Simulation summary

crystal	case	method	remark	¹¹⁵In quadrupole coupling C_Q (eQV_zz/h) [MHz]
amorphous InGaZnO4 of low density (5.53 g/cm³)	In atom (bonded to 5 O; 3.59 Å from the defect) at interstitial H (charge -1; as a hydroxyl; nearest metals Zn at 2.4 Å, Zn at 2.5 Å, Zn at 2.7 Å, In at 3.2 Å and Ga at 3.3 Å)	HSE06 on r²SCAN geometries	such values missed their lab check, which had only other elements; a learned potential made the glass; it may ionize in a larger cell; metals trap two of the electrons, and in HSE06 such forms are almost never as stable as charge +1; includes a lasting rearrangement of the glass	207